Simulation summary

crystal  space group  case  method  remark  result
zinc-blende Si₀.₅Ge₀.₅  -  defect pair of a germanium vacancy and the fluorine interstitial (V(Ge)–Fᵢ), an ordered alloy, charge -1, spin 1, about Cs symmetry, nucleus: Si with 4 Ge at 2.40 to 2.41 Å, 2.41 Å from the atom with the most spin, mean of 2 alike  hybrid DFT (HSE06)  the isotropic part lacks core polarization  isotropic hyperfine interaction with the ²⁹Si nucleus -10.3 MHz; anisotropic ²⁹Si hyperfine constant b (A∥ = a + 2b) -2.57 MHz
a Si dangling bond (backed by three O) near the interface of SiO2 on Si0.5Ge0.5(001) strained to Si  -  3.6 Å into the amorphous SiO2 from interface 2, total charge 0, reaction: Si• + HCl → Si-Cl + H  LC-ωPBE  one path at one site in one model; an end point may not be fully relaxed; not checked against measurements  initial-state energy on the reaction path, measured from the bare neutral dangling bond and isolated HCl 0.14 eV; TS energy referenced to the separated reactants, neutral dangling bond and gas-phase HCl 0.80 eV; EFS − E(DB⁰) − E(HCl, gas) -0.29 eV; asymptotic reaction energy (separated reactants to separated products) -0.37 eV
dissociation of adsorbed CCCCC into adsorbed CCC and C2 on the Al-terminated Al₃Ti(110) surface  -  -  optB88-vdW//rev-vdW-DF2  the same calculation in rev-vdW-DF2 missed its lab check  transition-state energy relative to the adsorbed reactant 1.04 eV
zinc-blende boron nitride  -  defect pair of carbon substituting for boron and the hydrogen interstitial (C(B)–Hᵢ), charge +1, C3v symmetry, local vibrational mode: the only one, mainly a stretch of N-H  PBEsol at r2SCAN's lattice  rough, as the stretch pulls hard on its neighbours  ω_harm (96-site cell, 1 k-point) 2731 1/cm
bulk ScF3  Pm-3m  etch reaction ScF3(s) + 3 HBr(g) → ScBr3(g) + 3 HF(g)  r2SCAN+rVV10  -  total reaction energy per atom removed 4.05 eV
amorphous In-Ga-Zn oxide (In:Ga:Zn = 5:1:3)  -  Zn atom (bonded to 4 O at 1.93 to 2.04 Å) (the lower in coupling of 2 such), defect-free, quenched sample 3  HSE06 on r2SCAN geometries  such values missed their lab check; a learned potential made the glass  nuclear quadrupole coupling constant C_Q of ⁶⁷Zn -12.6 MHz
conversion of surface-bound cyclo[C(C(C)(CH₃))CCC(CH)CHCH] to cyclo[C(C(C)(CH₃))CCC(C)CHCH] by O adatoms, with OH* as co-product, on Ru(0001)  -  -  harmonic transition-state theory on rev-vdW-DF2  this method missed its lab check on barriers  log10 of the forward rate constant in s⁻¹ at 200 °C, per site at unit coverages -3.7; log10 of the forward rate constant in s⁻¹ at 300 °C, per site at unit coverages -0.6; log10 of the forward rate constant in s⁻¹ at 400 °C, per site at unit coverages 1.5; base-10 logarithm of the per-site reverse rate constant in s⁻¹ at 300 °C and unit coverages 4.6
AlN(101̄0) surface with every top-layer Al capped by one NH₂ and every top-layer N capped by one H  -  reaction N-H* + SiH2Cl2 → N-SiH2Cl* + HCl (first ligand exchange), 0.93 nm² supercell  transition-state theory on r2SCAN+rVV10  this method missed its lab check on barriers; a barrierless path may exist; a higher saddle may lie on the way; the saddle may be that of another motion  log10 of the surface reaction rate constant in s⁻¹, starting from the adsorbed state, at 300 °C 2.8; log10 of the surface reaction rate constant in s⁻¹, starting from the adsorbed state, at 400 °C 4.5
ruthenium monosilicide (RuSi)  Pm3̄m, #221  V_Ru–V_Si complex  DFT (r2SCAN)  not checked against measurements  activation volume for migration 2.4 Å3; attempt frequency from Vineyard theory 14 THz; magnitude of the unstable-mode frequency at the saddle point 4.6 THz
the reaction NH3* + Br* → NH2* + HBr* on Al-terminated γ-TiAl(110)  -  -  harmonic transition-state theory on RPBE//rev-vdW-DF2  a lower minimum lies just before the saddle  log10 of the forward rate constant in s⁻¹ at 200 °C, per site at unit coverages -2.8; log10 of the forward rate constant in s⁻¹ at 300 °C, per site at unit coverages -0.2; log10 of the forward rate constant in s⁻¹ at 400 °C, per site at unit coverages 1.6
gas-phase dissociative ionization e⁻ + Ti(tBu)Cl3 → TiCl3 + tBu⁺ + 2 e⁻  -  -  ωB97M-V//ωB97X-D3(BJ)  not checked against measurements  thermochemical threshold at 0 K 8.46 eV
neutral loss of NH₃ on electron ionization of gaseous AlCl₃(NH₃) (products: AlCl₃⁺ + NH₃ + 2 e⁻)  -  -  PBE0-D3(BJ)//ωB97X-D3(BJ)  not checked against measurements  thermochemical threshold at 0 K 12.80 eV
amorphous InGaZnO4  -  In atom (with a share of the trapped electrons; neighbours O at 2.08, 2.19, 2.27 and 2.47 Å; nearest metal In at 2.82 Å; 1.87 Å from the defect) at an O vacancy (charge 0; the missing O was bonded to 3 In and 1 Ga; nearest metals In at 1.9 Å, In at 2.0 Å, In at 2.5 Å, Ga at 2.5 Å and Ga at 2.9 Å)  DFT (r2SCAN)  such values missed their lab check, which had only other elements; a learned potential made the glass  ¹¹⁵In NMR quadrupolar coupling parameter C_Q -310 MHz; EFG tensor asymmetry 0.53
ZnO (space group P63mc) with 2.08% Ti occupancy of the Zn sites (8.8×10²⁰ Ti atoms per cm³)  -  host at its undoped r2SCAN lattice constants, with an ordered array of neutral impurities  DFT (r2SCAN)  the same calculation in HSE06 missed its lab check  optical effective mass change with SOC relative to the value without SOC (undoped host, rigid bands, equal electron count) 0.0 %
Si-O bond breaking by HF(aq) plus H₃O⁺(aq) in SiO₂ modeled as a SiF₃-OSiH₃ cluster  -  explicit solvation by 3 extra waters, 1 molar etchant in preassociated form, associative channel  DLPNO-CCSD(T)/CBS//B3LYP-D4 plus ωB97M-V/SMD solvation  this method missed its lab check  Gibbs free energy change from the separated reactants to the product complex at 25 °C 37.5 kJ/mol
amorphous multicomponent oxide with In, Ga and Zn cations in a mole ratio of 1:3:2  -  Ga atom (bonded to 4 O; 3.97 Å from the defect) at interstitial H (charge +1; as a hydroxyl; nearest metals Zn at 2.4 Å, Zn at 2.5 Å, In at 2.6 Å, Zn at 2.7 Å and Zn at 3.0 Å)  DFT (r2SCAN)  not checked against measurements; a learned potential made the glass; without the cell's charged background, about 0.2 eV higher per unit of positive charge; with the core hole its sign may differ  initial-state Ga 1s binding energy relative to the average for gallium in the defect-free film 0.14 eV; initial-state chemical shift of the Ga 1s XPS binding energy from the same atom's defect-free value 0.16 eV
m-hafnium oxide  -  cobalt interstitial (Coᵢ), charge +3, spin 1, about Ci symmetry, nucleus: O with 3 Hf at 2.07 to 2.08 Å, 3.64 Å from the atom with the most spin, mean of 2 alike  DD-PBE0 on HSE06 geometries  -  Fermi contact hyperfine coupling a_iso of ¹⁷O -0.70 MHz; b(¹⁷O) in A∥ = a + 2b -0.68 MHz; ¹⁷O quadrupole coupling constant -0.79 MHz; atomic spin population (Voronoi partitioning) 0.004 electrons
hydroxylated m-ZrO₂(1̄11) slab carrying 4.5 bridging OH per nm²  -  bis(ethylcyclopentadienyl)ruthenium adsorbed on a full inhibitor layer of ethanol (bound by EtOH + OH* → C2H5O* + H2O; 4.5 per nm²), less one molecule per cell,, surface cell area 1.33 nm²  transition-state theory on optB88-vdW//r2SCAN+rVV10  not checked against measurements; with estimated vibrations  molecular desorption activation energy from the local Arrhenius slope at 250 °C 0.94 eV; common logarithm of k_des in s⁻¹ for the molecularly adsorbed species leaving intact at 150 °C 7.0; common logarithm of k_des in s⁻¹ for the molecularly adsorbed species leaving intact at 250 °C 9.2; common logarithm of k_des in s⁻¹ for the molecularly adsorbed species leaving intact at 350 °C 10.6
adsorbed cobalt cluster of 4 atoms on single-layer WS₂  -  unreacted with the surface  HSE06+D3(BJ)//r2SCAN+rVV10  the same calculation in r2SCAN+rVV10 missed its lab check  energy of the heaped or upright form less the flat-lying form -0.87 eV
alpha-quartz silica  P3₂21, #154  defect pair of boron substituting for silicon and nitrogen substituting for oxygen (B(Si)–N(O)), charge -1, spin 1/2, about C1 symmetry, nucleus: O with 1 B at 1.47 Å and 1 Si at 1.58 Å, 2.43 Å from the atom with the most spin  PBEsol on HSE06 geometries  -  Fermi contact hyperfine coupling a_iso of ¹⁷O -1.72 MHz; b(¹⁷O) in A∥ = a + 2b -5.99 MHz; ¹⁷O quadrupole coupling constant -5.61 MHz; atomic spin population (Voronoi partitioning) 0.034 electrons
SiH₂FI⁺ → SiHFI⁺ + H (gas phase)  -  -  ωB97M-V//ωB97X-D3(BJ)  not checked against measurements  energy of dissociation at 0 K 1.87 eV
[Pt(H₂O)₄]²⁺ complex in water  -  sq. planar, 2S + 1 = 1  ωB97M-V/SMD//B3LYP-D4 with no outer waters  -  Wiberg bond index (WBI) of the Pt–water bond 0.38
neutral loss of CO on electron ionization of gaseous IrI(CO)₂ (products: IrI(CO)⁺ + CO + 2 e⁻)  -  -  B2GP-PLYP-D3(BJ)//ωB97X-D3(BJ)  not checked against measurements  thermochemical threshold at 0 K 11.36 eV
polar Pca2₁ ZrO₂ with cation-site fractions of 9.38% Al and 9.38% V  -  fully relaxed, one Zr₂₆Al₃V₃O₆₄ special quasirandom structure (SQS), single-domain, x_1 along the long axis and x_3 along P, with P referenced to fluorite  r2SCAN+rVV10  not checked against measurements; the polar phase is strongly distorted; uncertain, as one strain is very soft  d31 -10.5 pm/V; d32 -6.0 pm/V; d15 -24.5 pm/V; d24 19.5 pm/V